Calculated properties

ωB97M-V/SMD//B3LYP-D4 run on the second transition state in the aqueous cleavage of the Al-N bond of AlF2(H2O)-NHAl(OH)2(H2O) (a cluster model of AlN) by F⁻, 3 further explicit waters, etchant at 1 mol/L, a path on which the metal first binds the new group; at this point: Al-N breaks finished: Wiberg bond order (WBO) of the aluminum–nitrogen bond to the leaving group = 0.07, IAO charge on the central Al atom = 1.63 e, IAO partial charge of the leaving nitrogen atom = -1.10 e
HISS run on hydrogen interstitial near the interface between orthorhombic Hf0.5Zr0.5O2(100) and amorphous SiO2, 2.3 Å into the orthorhombic Hf0.5Zr0.5O2 from interface 1, bonded to 1 O at charge +1, bonded to 1 Si at charge -1, Fermi level at the VBM of orthorhombic Hf0.5Zr0.5O2, against H2 molecules (remark: one site in one model; its depth differs with its charge; not checked against measurements) finished: formation energy (q = +1) = -3.31 eV, formation energy (q = -1) = 4.97 eV
ωB97X-D3(BJ) run on the gas-phase protolysis SiHI2NH2 + NH3 → SiI2(NH2)2 + H2 finished: interatomic distance R(Si-N) of the newly created bond in the first product = 1.69 angstrom, MBO of the newly formed Si–N bond in product 1 = 1.33, charge on Si in the first product from Hirshfeld population analysis = 0.34 e, internuclear distance R(H–H) of the bond created in the second product = 0.76 angstrom, Mayer BO (new H-H bond, product 2) = 1.00
r2SCAN+rVV10 run on uncovered (0001) face of ruthenium, O atom (bonded to C, and to Ru of the surface; one of 2 alike) of intact adsorbed Co(CO)3(NO), coverage 0.99 per nm² (remark: partly dissociated, with a bond stretched by over 18%) finished: O-C bond distance = 1.22 angstrom, bond length between adsorbate O and surface Ru = 2.24 angstrom, Δz above the uppermost heavy atom of the adsorbate-free surface = 2.2 angstrom
r2SCAN on r2SCAN+rVV10 geometries run on β-Si3N4 (0001) surface without adsorbates, surface Si atom (bonded to 3 N, and to F of the adsorbate; 0.2 Å below the adsorbate-free surface's top heavy atom; Si-N 1.68 to 1.77 Å, Si-adsorbate F 1.57 Å; one of 3 alike) beside reacted octafluorocyclobutane (split into C4F5 (on N and Si) and 3 × F (on Si)), coverage 0.67 per nm² (remark: the surface is metastable, as it has a lower form; other products may be lower) finished: Bader atomic charge q(Si) in the electronic ground state = 3.13 e, Bader atomic charge q(Si) in the core-hole final state, hole charge counted = 3.15 e, initial-state Si 2p3/2 CLS range over like atoms (max − min) = 0.18 eV
PBEsol at r2SCAN's lattice run on 2H-AlN, Sc_Al–N_i complex, charge 0, Cs symmetry finished: N–N bond length at the defect = 1.356 angstrom
binary-encounter-Bethe (BEB) theory on G0W0 levels//ωB97X-D3(BJ) run on gaseous Ti(NMe2)2(OH), name: bis(dimethylamido)(hydroxo)titanium (remark: not checked against measurements) finished: total electron-impact ionization cross section at 50 eV = 22.7 Å², total electron-impact ionization cross section at 70 eV = 24.0 Å², total electron-impact ionization cross section at 100 eV = 23.5 Å², total electron-impact ionization cross section at 200 eV = 18.9 Å², total electron-impact ionization cross section at 500 eV = 11.2 Å², total electron-impact ionization cross section at 1000 eV = 6.81 Å²
HSE06 on r2SCAN geometries run on amorphous In-Ga-Zn oxide (In:Ga:Zn = 4:1:1), O atom (bonded to 3 In and 1 Zn; 3.65 Å from the defect) at an O vacancy with one H 4.1 Å away (charge -1; as H on metal; the missing O was bonded to 3 In and 1 Ga; the metals nearest to the vacant site are In at 1.6 Å, In at 1.7 Å, In at 2.5 Å, In at 3.3 Å and In at 3.4 Å) (remark: such values missed their lab check; a learned potential made the glass; it may ionize in a larger cell; metals trap two of the electrons, and in HSE06 such forms are almost never as stable as charge +1) finished: ¹⁷O quadrupole coupling C_Q (eQV_zz/h) = 2.69 MHz
PBEsol on HSE06 geometries run on a-Al2O3/a-InGaZnO4 stack, model's only O atom bonded to three Al and one Zn in the amorphous Al2O3 in a stack (remark: atoms' shifts narrowly missed their lab check; one small model of the interface) finished: initial-state XPS shift of the O 1s line relative to its mean position within the amorphous Al2O3 = 0.23 eV
transition-state theory with Eckart tunneling on PBE0-D3(BJ)//ωB97X-D3(BJ) run on gas-phase oxidative addition MoHCp(CO)2 + H2O → MoH2Cp(OH)(CO)2 (remark: the same calculation in ωB97M-V missed its lab check on rates; may be far slower at low pressure) finished: log10 rate constant (cm3 molecule-1 s-1, 100 °C, high-P limit) = -17.7, log10 rate constant (cm3 molecule-1 s-1, 200 °C, high-P limit) = -16.9, log10 rate constant (cm3 molecule-1 s-1, 300 °C, high-P limit) = -16.3, log10 rate constant (cm3 molecule-1 s-1, 400 °C, high-P limit) = -15.8
B3LYP-D4/C-PCM run on aqueous-phase hydrolysis of the Mo-O linkage by H3O⁺ in the MoO2(OH)-OMoO2OH cluster representing MoO3, no further explicit waters, etchant at 1 mol/L, hydrolysis (remark: this method missed its lab check; rough, as its top isn't a saddle; the metal has fewer neighbors than in many solids, so may react far more easily than its film; the metal may hold too few waters; with so few waters the barrier may be far off; ωB97M-V's barriers on metals are below measured ones; forms with a further bridge, which can be much lower, were left out) finished: free energy difference at 25 °C between the two points that fix the ωB97M-V barrier (upper minus lower) = 41.5 kJ/mol
r2SCAN+rVV10//rev-vdW-DF2 run on adsorbed CH3C(CH2)(CH3)NH2 on Co(0001) (remark: the same calculation in rev-vdW-DF2 missed its lab check) finished: energy of formation from CH4(g), NH3(g) and H2(g) = 2.35 eV
detailed balance with unit sticking on optB88-vdW//rev-vdW-DF2 run on CHCCHCO* on Al/Ru-terminated RuAl(110) (remark: the same calculation in rev-vdW-DF2 missed its lab check on binding energies) finished: log10 of the thermal desorption rate constant k_des in s⁻¹ at 200 °C = -23.3, log10 of the thermal desorption rate constant k_des in s⁻¹ at 300 °C = -15.8, log10 of the thermal desorption rate constant k_des in s⁻¹ at 400 °C = -10.5
r2SCAN run on TaB2 (space group P6/mmm), added Nb atom, having taken the site of one Ta, which it pushed off finished: local magnetic moment on Nb = 0 μ_B, Ω_rel = 33.1 Å3, d_min(Nb-B) = 2.18 angstrom
optB88-vdW//rev-vdW-DF2 run on H adatom on Si-terminated CoSi2(111) at an H precoverage of 10.8 nm⁻², 1.12 nm² cell (remark: the same calculation in rev-vdW-DF2 missed its lab check on clean surfaces) finished: ΔE_form, H2(g) reference = -0.32 eV, adsorption energy penalty vs. the clean surface (positive = weaker binding) = -0.01 eV
r2SCAN+rVV10 run on bilayer of GaSe-type In2SeTe (Se-In-In-Te from the bottom) in AbbA AbbA stacking, sites lettered from the bottom, anions in capitals (remark: not checked against measurements) finished: E_rel (reference: AbbA BccB stacking) = 93.88 meV per unit cell, distance from the top atomic plane of the lower layer to the bottom atomic plane of the upper layer = 4.052 angstrom, potential step (top vacuum minus bottom vacuum) = 578.7 mV
DLPNO-CCSD(T)/CBS//B3LYP-D4 plus ωB97M-V/SMD solvation with no outer waters and a literature proton hydration energy run on acid ionization [NbO(C2H3O2)(OH)2(H2O)2](aq) ⇌ H⁺(aq) + [NbO(C2H3O2)(OH)3(H2O)]⁻(aq), ligand, in any protonation state: acetate (remark: the same calculation in ωB97M-V/SMD missed its lab check; the method's mean absolute error on like measurements is 4.4 log units) finished: negative base-10 logarithm of the acid dissociation constant at 25 °C = 5.8
r2SCAN-D4//ωB97X-D3(BJ) run on the gas-phase reaction WF6 + Si(OOH)(OSiH3)3 → W(OOSi(OSiH3)3)F5 + HF, second reactant: a molecular model of a hydroperoxide; surface modeled: silica (remark: not checked against measurements; the new group bends back onto the metal, which a surface may not allow) finished: H(products) − H(reactants) at 298 K = 6.9 kJ/mol
r2SCAN+rVV10 run on Si2N2O (amorphous), one N2 molecule, at one cell's bottleneck, in a ring of 7 Si, 5 N and 2 O atoms, centred 1.54 Å from the nearest atom of the undisturbed glass, closest contact N to O 2.27 Å, at the transition state (remark: a learned potential made the glass; for the intact gas, which may also react with the glass) finished: net charge of the molecule from Bader analysis = -0.14 e, intramolecular bond length = 1.116 angstrom, displacement of the most displaced atom of the amorphous host = 0.77 angstrom, ΔE_strain of the amorphous host = 1.80 eV
PBEsol ΔSCF on r2SCAN+rVV10 geometries run on uncovered (100) face of copper, Si atom (in H8NSi3; bonded to 3 H and N, and to Cu of the surface) of reacted trisilylamine (split into H8NSi3 (on Cu) and H (on Cu)), coverage 0.99 per nm² (remark: its lab check passed, but had no case like this; other products may be lower) finished: Si 2p3/2 binding energy (referenced to the Fermi level, calibrated to one measured line) = 100.96 eV
RPBE//r2SCAN+rVV10 run on H/Si0.5Ge0.5(100)-(2×1) at a coverage of one H on each dimer atom, etch step (*GeH)(*Si)2SiH + HCl(g) → (*Si)2SiHCl + *GeH2 (HCl breaking the Si-Ge dimer bond), at the Si that starts bonded to H at 1.49, Si at 2.35, Si at 2.36 and Ge at 2.46 Å, whose 2.46 Å bond breaks, 1.22 nm² cell (remark: not checked against measurements; one random arrangement of the alloy) finished: adsorption energy ΔE_ads of the unreacted species (more negative = more strongly bound) = 0.09 eV, energy of reaction (infinitely separated reactants to product) = -0.37 eV
HSE06 on r2SCAN geometries run on GaAs (space group F-43m, #216), Ge_As at the Ga core of the 30° Shockley partial dislocation, Burgers vector 1/6⟨112⟩, line along ⟨110⟩, glide plane (111), core structure: glide set, with its core atoms paired along the line, one defect per 16.0 Å of line (remark: the same calculation in r2SCAN missed its lab check in Si; includes the potential of a charged line, which depends on the cell) finished: segregation energy to the dislocation with E_F at VBM + 0.42 eV, sign chosen so that positive means attraction = 0.60 eV, segregation energy to the dislocation with E_F at VBM + 1.27 eV, sign chosen so that positive means attraction = 0.07 eV
harmonic transition-state theory on RPBE//rev-vdW-DF2 run on transfer of the CH3C(O)CHC(CH2)O ligand from adsorbed Ir(CH3C(O)CHC(CH2)O) to the Ir(100) surface, giving Ir* and CH3C(O)CHC(CH2)O* (remark: the barrier may be too low, as DFT didn't follow the whole path) finished: log10 of the rate constant of the forward reaction in s⁻¹ at 200 °C = 5.0, log10 of the rate constant of the forward reaction in s⁻¹ at 300 °C = 6.3, log10 of the rate constant of the forward reaction in s⁻¹ at 400 °C = 7.3, log10 of the reverse reaction rate per site in s⁻¹ at unit coverages and 300 °C = 9.4
r2SCAN run on diamond-cubic Ge (space group Fd-3m, #227), Al_Ge–Bi_Ge complex, at the measured lattice, charge 0, C3v symmetry, local vibrational mode: the highest of 2, 2-fold degenerate finished: fraction of the mode's kinetic energy localized on the defect's Al atom = 0.77, largest single-atom fractional contribution to the mode kinetic energy among the 3 Ge neighbors 2.42 Å away from the Al of the defect = 0.07, 2nd highest kinetic energy distribution (KED) fraction among the 3 germanium atoms 2.42 Å from the defect's aluminum = 0.07, kinetic energy fraction of the mode localised on the 3rd largest contributor of the 3 Ge neighbours at 2.42 Å from the defect Al = 0.07
HSE06 on r2SCAN geometries run on amorphous indium zinc oxide with an atomic In:Zn ratio of 1:1, O atom (bonded to 2 In and 2 Zn; 2.81 Å from the defect) at an O vacancy (charge +2; the missing O was bonded to 2 In and 2 Zn; nearest metals In at 2.4 Å, In at 2.7 Å, Zn at 2.7 Å, Zn at 2.7 Å and Zn at 2.7 Å) (remark: such values missed their lab check; a learned potential made the glass) finished: ¹⁷O quadrupole coupling C_Q (eQV_zz/h) = -2.59 MHz
r2SCAN molecular dynamics run on Cl-Si(111) with one Si-Cl bond on each topmost Si atom, one impact of a neutral 25 eV Ar atom, incident along the normal, on a line that passes 1.72 Å from Cl 2.1 Å above the top and 1.72 Å from Si at the top, slab at 0 K (remark: not checked against measurements; one trajectory, not a mean) finished: kinetic energy of the reflected argon atom = 2.56 eV, final-to-initial energy ratio of scattered Ar = 10.2 %, outgoing angle of the reflected argon atom with respect to the surface normal = 8 deg, scattering angle θ of reflected argon (from the direction of incidence) = 172 deg
HISS run on β-Ga2O3, point defect S_O, on the O site with 3 Ga neighbours at a mean 1.91 Å, net spin 0 μB at charge +2 and 1 μB at charge +1 (remark: a lower electronic state was found; one charge is never the lowest (negative U); from an extrapolated curve; such values missed their lab check) finished: structural relaxation energy of the q = +1 state from the atomic positions of the q = +2 state = 2.91 eV
PBEsol ΔSCF on r2SCAN+rVV10 geometries run on OH-terminated amorphous Al2O3 (7.2 OH nm⁻²), Zn atom (in C2H5Zn; bonded to C, and to 2 O of the surface) of the adsorbed product of the step O-H* + ZnEt2 → O-ZnEt* + C2H6, coverage 0.90 per nm² (remark: not checked against measurements; one small patch, and a learned potential made the glass; the surface is metastable, as it has a lower form; the product may have lower forms) finished: chemical shift of the Zn 2p3/2 binding energy relative to Zn bonded to 2 C in gaseous ZnEt2 = -0.80 eV
HSE06 run on monoclinic HfO2 (space group P21/c, #14), C_O–Sn_Hf complex, on the O site with 3 Hf neighbours at a mean 2.08 Å, net spin 0 μB at charge +2 and 1 μB at charge +1, in a metastable form at charge +2 (remark: a lower electronic state was found; one charge is never the lowest (negative U); such values missed their lab check) finished: structural relaxation energy of the q = +2 state from the atomic positions of the q = +1 state = 1.27 eV, Huang–Rhys factor for lattice relaxation after the charge-state change +1 → +2, evaluated in charge state +2 = 35, ħω_eff, charge state q = +2, along the +2/+1 configuration coordinate = 31 meV, structural relaxation energy of the q = +1 state from the atomic positions of the q = +2 state = 1.35 eV, Huang–Rhys factor for lattice relaxation after the charge-state change +2 → +1, evaluated in charge state +1 = 38, ħω_eff, charge state q = +1, along the +2/+1 configuration coordinate = 31 meV
ωB97M-V//ωB97X-D3(BJ) run on the gas-phase protolysis Rh(C2H4)2Cp + CH3SH → Rh(C2H4)2(CH3S) + CpH finished: Eckart transmission coefficient for the highest-energy transition state at 100 °C = 1, Eckart transmission coefficient for the highest-energy transition state at 200 °C = 1, Eckart transmission coefficient for the highest-energy transition state at 300 °C = 1, Eckart transmission coefficient for the highest-energy transition state at 400 °C = 1
r2SCAN run on Mo substituting for Al at the (211) twin boundary in θ-CuAl2, 2.71 solute atoms per nm² (remark: may include another fault beside the boundary) finished: closest Mo-Al approach = 2.60 angstrom, closest Mo-Cu approach = 2.75 angstrom, increase in normal expansion over the pure, solute-free grain boundary = 0.00 angstrom
HSE06 run on cubic La2O3 (space group Ia-3), interstitial Ag, with the pure elements as reservoirs (remark: a lower state may be missing; not checked against measurements) finished: defect formation energy E^f for a mid-gap Fermi level = 2.41 eV, equilibrium charge state for a mid-gap Fermi level = 1 e, formation energy in the +3 charge state with the Fermi level at the valence band maximum = -1.41 eV, formation energy in the +2 charge state with the Fermi level at the valence band maximum = -0.77 eV, formation energy in the +1 charge state with the Fermi level at the valence band maximum = -0.06 eV, formation energy in the -1 charge state with the Fermi level at the valence band maximum = 8.04 eV